First-principles data

ZnEt2 adsorbed on bare θ-TaN(0001), ending in Ta (molecular adsorption, coverage 1.12 nm⁻²) was studied in r2SCAN+rVV10 (remark: the surface is metastable, as it has a lower form; at best metastable, as a reacted form is lower in r2SCAN+rVV10), where its shortest adsorbate–surface Zn–Ta distance equals 2.68 Å, its shortest adsorbate–surface C–Ta distance equals 2.29 Å, its shortest adsorbate–surface H–Ta distance equals 2.00 Å, its largest change in d(Zn–C) from the free to the adsorbed molecule equals 0.308 Å, its largest change in d(C–H) from the free to the adsorbed molecule equals 0.162 Å and its largest Δr(C–C) upon adsorption equals -0.014 Å.